{"formula": "LiMgP (10-10)", "sg": "P-62m", "case": "17.0 Å film", "xc": "DFT (PBE)", "electron affinity [eV]": 3.36}